DFT results

1. the reaction CH3CH2OH* → CH3CH2O* + H* on Rh(111) precovered with 1.9 (EtCp) per nm², 1.57 nm² cell: harmonic transition-state theory on optB88-vdW//rev-vdW-DF2 (remark: the same calculation in rev-vdW-DF2 missed its lab check on clean surfaces' barriers) 200 °C forward rate constant, log10(k/s⁻¹) 7.3, 300 °C forward rate constant, log10(k/s⁻¹) 8.1, 400 °C forward rate constant, log10(k/s⁻¹) 8.7, base-10 logarithm of the per-site reverse rate constant in s⁻¹ at 300 °C and unit coverages 7.2
2. β-Si3N4(0001) slab with 6.0 NH2 and 6.0 NH surface sites per nm², reaction N-Ta(NtBu)(NEt2)2* + NH3 + NH3 → N-Ta(NtBu)(NH2)(NEt2)* + HNEt2 + NH3 (co-reactant's ligand exchange; following N-H* + Ta(NtBu)(NEt2)3 → N-Ta(NtBu)(NEt2)2* + HNEt2; the grafted Ta is bonded to one NH of the surface), 1.50 nm² supercell: r2SCAN+rVV10 lower bound for the imaginary frequency ν‡ at the saddle point 441 1/cm
3. a regular Si-O bond near the interface of HfO2/nitrided SiO2 on Si(001), 1.4 Å into the amorphous SiO2 from interface 2, the first interface of SiO2 with HfO2, total charge 0, reaction: Si-O + H2O → Si-OH + H-O: r²SCAN (remark: one path at one site in one model; the reactants have a lower arrangement; not checked against measurements) initial-state energy on the reaction path, measured from the bare neutral site and isolated H2O -0.25 eV
4. wurtzite GaN (P63mc), interstitial Pt, charge +4, atom: N with 3 Ga at 1.95 to 2.00 Å and 1 Pt at 2.08 Å, 2.1 Å from the defect: PBEsol ΔSCF on r2SCAN geometries (remark: such values missed their lab check) N 1s core-level shift (CLS) referenced to the ideal bulk crystal 1.67 eV